Calculated properties

CH2CHCHCHCCH* on Al-terminated θ-CuAl2(001) by rev-vdW-DF2 (remark: this method missed its lab check) → adsorption energy ΔE_ads (exothermic negative) -3.17 eV, formation energy ΔEf with respect to gaseous CH4 and H2 6.08 eV
amorphous mixed oxide of indium, gallium and zinc in the atomic proportions 3:1:1, Ga atom (bonded to 4 O at 1.83 to 1.89 Å) (the lower in coupling of 2 such), melt-quench model no. 1, without defects by r2SCAN with semicore states (remark: such values missed their lab check; a learned potential made the glass) → quadrupole interaction constant C_Q of the ⁷¹Ga nucleus 16.4 MHz
reaction Si(CH3)2(N(CH3)2)* → N(CH3)2* + Si(CH3)2* on Mo(110) by harmonic transition-state theory on r2SCAN+rVV10//rev-vdW-DF2 (remark: the same calculation in rev-vdW-DF2 missed its lab check on barriers) → lg(k_fwd/s⁻¹) at 200 °C 6.1, lg(k_fwd/s⁻¹) at 300 °C 7.5, lg(k_fwd/s⁻¹) at 400 °C 8.4, log10 of the backward rate constant in site⁻¹ s⁻¹ at 300 °C and unit coverages 4.9
atomic N on the Si-terminated C54-TiSi2(111) surface, axes a < b < c, 1.5 N atoms/nm², most stable site by r2SCAN+rVV10 on rescaled rev-vdW-DF2 geometries (remark: the same calculation in rev-vdW-DF2 missed its lab check on pure metals; the clean surface is partly reconstructed) → adsorption energy of N relative to gas-phase NH3 − 3/2 H2 (negative = exothermic) -0.34 eV
CoSi2 (Fm-3m), (111) surface, outer planes as cut: Si/Si/Co/Si at depths of 0.0/1.5/2.3/3.1 Å by rev-vdW-DF2 (remark: not checked against measurements) → electron work function 5.57 eV [experimental value: CoSi2 (Fm-3m): work function = 4.4 eV]
vacant O site in low-density amorphous InGaZnO4 (mass density 5.24 g/cm³) by DD-PBE0 (remark: a learned potential made the glass; may be too deep; leaves out levels buried in the valence band) → standard deviation across sites of the occupied Kohn–Sham defect state energy, in the 0 charge state 0.27 eV
aqueous conversion of [CoF2(H2O)4]⁺ (octahedral, singlet) to [CoF2(H2O)4]⁺ (octahedral, quintet) by ωB97M-V/SMD//B3LYP-D4 with no outer waters (remark: not checked against measurements) → standard Gibbs free energy change at 25 °C -7.5 kJ/mol
the reaction CH3C* + O* → CH2C* + OH* on Ru(10-11) by r2SCAN+rVV10//rev-vdW-DF2 (remark: the same calculation in rev-vdW-DF2 missed its lab check) → activation barrier from reactants adsorbed at infinite separation 1.55 eV
gas-phase DI process e⁻ + SiCl2(NCO) → 2e⁻ + SiCl2⁺ + NCO by ωB97M-V//ωB97X-D3(BJ) (remark: not checked against measurements) → thermochemical threshold at 0 K 12.61 eV
splitting of chemisorbed CH2N into adsorbed HCN and a hydrogen adatom on Si-terminated MoSi2(112) with the tetragonal structure by r2SCAN+rVV10//rev-vdW-DF2 (remark: the same calculation in rev-vdW-DF2 missed its lab check; the barrier may be too low, as DFT didn't follow the whole path) → barrier height from the adsorbed reactant to the transition state 1.38 eV
amorphous Ta2O5 with 4.7 OH per 100 Å² of surface, reaction Hf(OiPr)4 → Hf(OiPr)3* + OiPr* (Hf(OiPr)4 = tetraisopropoxohafnium), in-plane cell area 1.27 nm² by r2SCAN+rVV10 (remark: crowded by its periodic images; one patch of a glass that a learned potential made; the saddle may be that of another motion; the slab has a lower form) → Bader charge on the reacting Ta atom in the transition state 3.03 e, Bader charge on the reacting Hf atom in the transition state 2.65 e
α-Al2O3(0001) slab with a fluorinated surface holding 15.3 F per nm², reaction Al* + 3 F* + 2 H2(g) → Al vacancy + AlH2F(g) + 2 HF(g) at a top Al atom (originally bonded to 3 O and 3 F), 1.37 nm² slab cell by r2SCAN+rVV10 (remark: this method missed its lab check on which materials etch) → overall reaction energy, normalized per atom removed 8.32 eV
gas-phase reaction CoBr2 + H2 → CoHBr + HBr by ωB97M(2)//PBE0-D3(BJ) (remark: not checked against measurements; the saddle lies below the separated products; oxidative addition wasn't searched) → single-step enthalpy of the transition state relative to separated reactants at 298 K 145.4 kJ/mol
adsorbed TiHF3 on Al-terminated Al3Ti(110) by r2SCAN+rVV10//rev-vdW-DF2 (remark: the same calculation in rev-vdW-DF2 missed its lab check) → formation energy referenced to solid Ti and gas-phase HF and H2 -6.86 eV
Ru-doped W(100) (one substitutional dopant, site 4.6 Å below the surface) by RPBE on rescaled rev-vdW-DF2 geometries (remark: the same calculation in rev-vdW-DF2 missed its lab check on pure metals) → E_sub (Ru replacing W, solid Ru and W as references) 0.57 eV
heavily tellurium-doped InAs (F-43m, 1.1×10²¹ dopant atoms/cm³ on 6.25% of the arsenic sites), neutral dopants in a periodic supercell, lattice constants fixed at the undoped r2SCAN+rVV10 values, without SOC by LAK on r2SCAN geometries (remark: the same calculation in HSE06 missed its lab check; the sampled k-points may miss some valleys) → upward shift of the absorption onset energy (pristine host, same electron density, uniform neutralising background) 1.411 eV, electron optical mass in the jellium-doped pure host at equal carrier density 0.270 m₀, unscreened ħω_p (undoped host, same electron count, jellium background) 2.38 eV
amorphous In-Ga-Zn oxide (In:Ga:Zn = 1:1:4), In atom (bonded to 6 O; 3.64 Å from the defect) at an O vacancy (charge 0; the missing O was bonded to 1 Ga and 2 Zn; nearest metals Zn at 1.5 Å, Ga at 1.6 Å, Zn at 1.8 Å, Zn at 3.4 Å and In at 3.6 Å) by r2SCAN (remark: such values missed their lab check, which had only other elements; a learned potential made the glass) → nuclear quadrupole interaction constant C_Q(¹¹⁵In) -168 MHz, electric field gradient asymmetry parameter 0.44
near-interfacial V_O in model 2 of an amorphous SiO2/InGaZnO4 bilayer, both layers amorphous, 5.4 Å into the amorphous SiO2 from interface 1, total charge 0, reaction: Si-Si + HCl → Si-Cl + H-Si by r2SCAN+rVV10 (remark: one path at one site in one model; may include a change elsewhere in the stack; not checked against measurements) → ΔEIS vs. neutral site + HCl(g) -0.48 eV, ETS relative to neutral site + HCl(g) 1.19 eV, energy of the final state with respect to the neutral site plus free HCl -0.16 eV
gaseous MeCH=NH, name: ethanimine by binary-encounter-Bethe (BEB) theory on Hartree-Fock orbitals with an ωB97M-V threshold (remark: not checked against measurements) → electron-impact ionisation rate coefficient for Maxwellian electrons at kT = 2 eV 1.3e-16 m³/s, electron-impact ionisation rate coefficient for Maxwellian electrons at kT = 3 eV 1.2e-15 m³/s, electron-impact ionisation rate coefficient for Maxwellian electrons at kT = 5 eV 8.1e-15 m³/s, electron-impact ionisation rate coefficient for Maxwellian electrons at kT = 10 eV 4.5e-14 m³/s
C (Fd-3m), Ru on a lattice site, spin magnetic moments of 1 and 0 μB in charge states +1 and 0, respectively by HSE06 → (+1/0) thermodynamic transition level above the valence band edge 0.09 eV, (+1/0) thermodynamic transition level below the conduction band edge 5.20 eV
gaseous SeCl(NH2) by PBE0-D3(BJ) → permanent dipole moment 2.15 D, E(HOMO) -6.73 eV, computed ε_LUMO − ε_HOMO 4.92 eV, E_ZPVE 73.3 kJ/mol, S⦵(298 K) 295 J/(mol K), harmonic IR peak position of the most intense band 566 cm^-1
CF adsorbed on Ir(211) by rev-vdW-DF2 (remark: this method missed its lab check) → energy of formation from CH4(g), HF(g) and H2(g) 1.07 eV
amorphous SiO2 with 4.1 OH per nm², reaction O-H* + Si2H6 → O-SiH3* + SiH4 (first ligand exchange), 1.45 nm² cell by transition-state theory on ωB97M-V//r2SCAN+rVV10 (remark: r2SCAN+rVV10 missed its lab check on barriers; one patch of a glass that a learned potential made) → log₁₀ of the first-order rate constant for reaction from the adsorbed state, in s⁻¹, at 300 °C -5.2, log₁₀ of the first-order rate constant for reaction from the adsorbed state, in s⁻¹, at 400 °C -2.7
gas-phase bond cleavage in YCl3(PH3)⁻ yielding YCl2(PH3) + Cl⁻ by ωB97M-V//ωB97X-D3(BJ) (remark: not checked against measurements) → dissociation energy (T = 0 K) 3.06 eV